DFT results

Calculations on monoclinic ThSe3 (thorium triselenide) (P2_1/m) with vdW-DF-cx yield a net spin moment of 0.0 μB per atom. Calculations on TlSe-type InGaTe2 (I4/mcm) with r²SCAN+rVV10 yield a net spin moment of 0.0 μB per atom. With r²SCAN, we obtain for monoclinic Rb3YF6 (P2_1/c) a net spin moment of 0.0 μB per atom. Calculations on Nb (Im-3m) with GGA-PBE yield a net spin moment of 0.0 μB per atom.